Computed values

Al₄GaN₂P₃ (I4̄m2) by HSE06 hybrid DFT => E_f -0.71 eV atom⁻¹
NbRh2Cu (Fm-3m) by HSE06 hybrid DFT => E_f -0.54 eV atom⁻¹
HfScSi (Ima2) by DFT-LDA (remark: doubtful: it includes the strain energy of another functional's geometry) => E_f -0.64 eV atom⁻¹
NbPt₄Zn₃ (I4/mmm) by r2SCAN meta-GGA => E_f -0.50 eV atom⁻¹
Al₃CuRu₂ (Cmmm) by r2SCAN meta-GGA => E_f -0.67 eV atom⁻¹
CuGaRhTi (F4̄3m) by MACE-MPA-0 (machine-learned potential) => E_f -0.53 eV atom⁻¹
IrMgPtTi (I4̄m2) by r2SCAN meta-GGA => E_f -0.89 eV atom⁻¹
Rh2CuV (Fm-3m) by r2SCAN-L => E_f -0.28 eV atom⁻¹
AuBiKRb (Ama2) by SevenNet-0 (machine-learned potential) => E_f -0.44 eV atom⁻¹
CLu₄S₃ (I4/mmm) by r2SCAN+SOC => E_f -1.83 eV atom⁻¹
AsKOSr₂ (P4/mmm) by r2SCAN meta-GGA => E_f -1.69 eV atom⁻¹
ordered Ba₀.₅Ca₀.₅HN (I4₁md) by DFT-LDA (remark: doubtful: it includes the strain energy of another functional's geometry) => E_f -0.86 eV atom⁻¹
Co₅IrNi₃ (P31m) by PET-OMat-S (machine-learned potential) => E_f 0.02 eV atom⁻¹
AsCuPd₂ (Fm3̄m) by DFT (PBEsol) => E_f -0.22 eV atom⁻¹
AgInSe₂ (P3m1) by DFT (PBEsol) => E_f -0.29 eV atom⁻¹; vs measured: AgInSe2 (I-42d): formation enthalpy = -241.8 kJ/mol
ordered In₀.₅Al₀.₂₅Ga₀.₂₅Sb₀.₂₅As₀.₇₅ (Cm) by DFT (PBEsol) => E_f -0.21 eV atom⁻¹
MgSe₄Sr (I222) by MACE-MPA-0 (machine-learned potential) => E_f -0.99 eV atom⁻¹
BCaPt₃ (P4mm) by RPA@r2SCAN => E_f -0.68 eV atom⁻¹
AlGa₂Ti (I4/mmm) by DFT (PBEsol) => E_f -0.41 eV atom⁻¹
In4AlP4As (Imm2) by r2SCAN meta-GGA => E_f -0.44 eV atom⁻¹
F₈In₂Ta (C2/m) by rVV10 => E_f -2.74 eV atom⁻¹
Hg₂InKSe₄ (I222) by PET-OMat-S+D3(BJ) (machine-learned potential) => E_f -0.52 eV atom⁻¹
AuIrNiTa (I4̄m2) by optB86b-vdW => E_f -0.31 eV atom⁻¹
BiBrSTeZn₄ (I4̄m2) by HSE06 hybrid DFT => E_f -0.28 eV atom⁻¹